First-principles data

* Sb1 Zr1 [P63/mmc]: r2SCAN+rVV10 density 7.00 g/cm³, energy relative to competing phases 33 meV atom⁻¹, crystal binding energy relative to isolated atoms 5.19 eV atom⁻¹, total density of states (TDOS) at E_F 0.65 per eV per atom
* SbTeI [C2/m]: r2SCAN+rVV10 density 5.83 g/cm³, energy relative to competing phases -27 meV atom⁻¹, crystal binding energy relative to isolated atoms 2.51 eV atom⁻¹ [expt.: SbTeI (orthorhombic): density = 5.96 g/cm³ (X-ray density)]